Simulation summary

## F-43m BP (110)/Cmc21 Bi2SiO5 (110)
r2SCAN+rVV10 with HSE06 band edges results
remark: this method missed its lab check
conduction band offset of BP with respect to Bi2SiO5: -0.36 eV

## P4/mmm FeNi (100)/R3m GeTe (11-20) interface
r2SCAN+rVV10 with HSE06 band edges results
remark: this method failed a lab check: a barrier's change between two metals on one substrate
n-type Schottky barrier height: 0.29 eV
p-type Schottky barrier height: 0.31 eV

## Ba2ScCmO6 (Fm-3m)
r²SCAN results
lowest plasmon frequency: 1.14 eV
photon-energy span of the clear window above the plasmon: 0.00 eV

## Y3InSe (Pnma)
r2SCAN+rVV10 results
Vzz(In): 12.7 ×10²¹ V/m²
asymmetry parameter of the electric field gradient at In: 0.40
abs(CQ) for In: 238 MHz
highest In NQR frequency: 39.1 MHz
Vzz(Se): -1.30 ×10²¹ V/m²
asymmetry parameter of the electric field gradient at Se: 0.84

## Ba3SiO (Imma), free holes
HSE06 with spin–orbit coupling results
absolute Seebeck coefficient S(T = 300 K) at doping level N = 1e+18 cm⁻³: 357 μV K⁻¹
absolute Seebeck coefficient S(T = 300 K) at doping level N = 1e+19 cm⁻³: 179 μV K⁻¹
absolute Seebeck coefficient S(T = 300 K) at doping level N = 1e+20 cm⁻³: 84 μV K⁻¹
absolute Seebeck coefficient S(T = 300 K) at doping level N = 1e+21 cm⁻³: 44 μV K⁻¹

## Zr3MnN (Cmcm)
r2SCAN with spin–orbit coupling results
orbital moment μL of Mn for b-axis magnetisation: -0.003 Bohr magnetons
μ_orb of Mn (spins ∥ c): 0.000 Bohr magnetons

## NiAl (110) deposited on rhombohedral MoB2-type MoB2 (01−12)
r2SCAN+rVV10 results
equilibrium contact angle: 57 °

## Sr6IrZn (C2/m), 193Ir Mössbauer spectroscopy
r2SCAN+rVV10 results
electric quadrupole splitting at the iridium nucleus: 0.26 mm/s
Vzz(Ir): 1.59 ×10²¹ V/m²
asymmetry parameter of the electric field gradient at Ir: 0.64

## Sc4CoPt2 (R-3m)
r²SCAN results
mean spins by Hirshfeld partitioning (Co): 1.23 μB

## LaAuSi (Immm)
r²SCAN results
abs(CQ) for Au: 642 MHz
highest Au NQR frequency: 321 MHz

## AgHgCdCl5 (C2/c)
r2SCAN+rVV10 results
Vzz(Hg): -35.1 ×10²¹ V/m²
asymmetry parameter of the electric field gradient at Hg: 0.40
abs(CQ) for Hg: 328 MHz
highest Hg NQR frequency: 168 MHz

## Sr2Al (I4/mmm)
r²SCAN results
electronic density of states at the Fermi level N(EF): 0.44 per eV per atom
band value of the electronic specific heat coefficient: 3.12 mJ/(mol K²)

## Cs2AuO2 (I4/mmm)
r2SCAN+rVV10 results
asymmetry parameter of the electric field gradient at Cs: 0.03
highest Cs NQR frequency: 0.111 MHz
Vzz(Au): -61.9 ×10²¹ V/m²
asymmetry parameter of the electric field gradient at Au: 0.63

## Ba4Ti2IrO10 (Cmce)
r²SCAN results
abs(CQ) for Ir: 578 MHz
highest Ir NQR frequency: 313 MHz

## Zn2OsCl8 (P-1)
r2SCAN+rVV10 shifted to the HSE06 gap results
static refractive index n(0): 2.12
electronic contribution to the dielectric constant: 4.53
n(589 nm): 1.69
zero-frequency electronic birefringence Δn(0): 0.360
optical birefringence at 589 nm: 1.443
direct absorption onset at α = 1 μm⁻¹: 1.72 eV

## film of I-42d ZnGeAs2 (100) on I-42d CdSnP2 (100), coincidence cell 2
r2SCAN+rVV10 results
potential energy step across the interfacial dipole layer: 0.76 eV